Computed values

## orthorhombic ZnHg3CdTe5 [Imm2], (100) surface, film thickness 6.8 Å
HSE06 results
theoretical smallest direct gap: 1.531 eV

## orthorhombic CdMgS2 [Pmc21]
HISS+SOC results
theoretical smallest direct gap: 3.732 eV

## monoclinic WO2F2 [Cc], 2D sheet, 2 layers thick
HSE06 results
theoretical smallest direct gap: 4.553 eV

## rhombohedral LaFAt2 [R3m], 2D sheet, 3 layers thick
r²SCAN+D3(BJ) results
theoretical smallest direct gap: 2.457 eV